DFT results

HfZrTiN$_{3}$ (I4mm), neutral titanium vacancy (VTi), 30-atom host supercell, chemical potentials taken from the elemental phases by MACE-MPA-0 (machine-learned potential) → formation energy 2.11 eV
TiNbMo$_{2}$ (C2/m), neutral molybdenum vacancy (VMo), 32-atom host supercell, chemical potentials taken from the elemental phases by PBE → formation energy 3.17 eV
GeSi2N4 (R3m), neutral Ge vacancy (4-fold site), 28-atom cell, from the pure elements by PBE → formation energy 7.65 eV
HfZrO$_{3}$Te, neutral hafnium vacancy (VHf) in a sheet, 24-atom host supercell, chemical potentials taken from the elemental phases by WC (remark: doubtful: it includes the strain energy of another functional's geometry) → formation energy 9.02 eV
stishovite (silica) (P4$_{2}$/mnm), neutral oxygen self-interstitial ($\mathrm{O_{i}}$), Si-rich environment, 24 atoms per supercell by MACE-MPA-0 (machine-learned potential) → formation energy 9.54 eV
Au$_{2}$ZnSiO$_{4}$ (P$\bar{3}$m1), neutral zinc vacancy (VZn), 32-atom host supercell, chemical potentials taken from the elemental phases by PBE → formation energy 4.68 eV
orthorhombic PdS2 (Pbca), neutral S vacancy, 24-atom cell, Pd-rich by rev-vdW-DF2 → formation energy 1.53 eV
CoNiAl2 (P4/mmm), neutral Ni vacancy, 32-atom cell, from the pure elements by MACE-MPA-0 (machine-learned potential) → formation energy 1.21 eV
ordered Ge$_{0.3}$Si$_{0.7}$ (Cm), neutral silicon vacancy (VSi) (site 2 of 7), Si-rich environment, 30 atoms per supercell by SevenNet-l3i5 (machine-learned potential) → formation energy 1.67 eV
Ga$_{3}$P$_{2}$As (P3m1), neutral arsenic on the phosphorus site (AsP) (site 2 of 2), 24-atom host supercell, chemical potentials taken from the elemental phases by PBE → formation energy 0.18 eV
ZrReSi (P31m), neutral rhenium vacancy (VRe), 27-atom host supercell, chemical potentials taken from the elemental phases by PET-OMat-S (machine-learned potential) → formation energy 1.95 eV
WTi$_{3}$Si$_{4}$ (Pmm2), neutral silicon on the tungsten site (SiW), 32-atom host supercell, chemical potentials taken from the elemental phases by PBE → formation energy 0.67 eV